DFT-LDA gives Cu3Au5In in #44 (remark: doubtful: it includes the strain energy of another functional's geometry) an enthalpy of mixing ΔH_mix from the I4/mmm end members Cu8In and Au8In of -6.360 meV atom⁻¹.